According to r2SCAN+rVV10, a surface Ru atom (bonded to 9 Ru, and to 2 C and Mo of the adsorbate; 0.1 Å above the adsorbate-free surface's top heavy atom) beside intact adsorbed Mo(C6H6)2 on uncovered (0001) face of ruthenium (at a coverage of 0.99/nm²) (remark: partly dissociated, with a bond stretched by over 18%; at best metastable, as a reacted form is lower) has a min. Ru-Ru bond distance of 2.66 angstrom, a longest Ru–Ru bond of 2.82 angstrom, a closest Ru–C contact distance to the adsorbate of 2.25 angstrom, a maximum bond length r_max(Ru–C_ads) of 2.34 angstrom and a d(Ru–Mo_ads) of 2.99 angstrom.